- (02-21)-oriented Ga3Pt2 surface [P-3m1, trigonal]: DFT (r2SCAN) surface energy 1.01 J/m^2
- Pd3ThSe4 [Pm-3n]: DFT (r2SCAN) V/N 21.8 Å3/atom
- Ge3LaO13SrY3 [P63, hexagonal], temperature: 300: hybrid DFT (HSE06) HSE06 κph(300 K) along the crystallographic c axis from the Peierls–Boltzmann equation 1.50 W/(m·K)
- AlCuS2 [P-42c, tetragonal]: PBEsol, with the gap widened to HSE06's electronic dielectric constant with a scissor shift to the HSE06 band gap 5.6, static relative permittivity εr with the bandgap opened to match HSE06 7.6
- Au3BaSr [Cmcm, orthorhombic]: DFT (r2SCAN) net magnetization 0.00 μB per atom
- BaLi2S4Si [I-42m, tetragonal]: DFT-PBEsol density ρ 3.00 g/cm3, energy relative to competing phases -15 meV atom⁻¹
- HI2K [P21/c, monoclinic], gap: HSE06, wavelength: 589, thickness: 500: r2SCAN with independent particles and HSE06's gap, at 589 nm real part of the refractive index at 589 nm (provided the direct gap exceeds the photon energy) 1.85, birefringence Δn at 589 nm for a photon energy below the direct gap 0.375
- Ge3InP [Imm2, orthorhombic]: r2SCAN+rVV10 ΔHf -0.10 eV per atom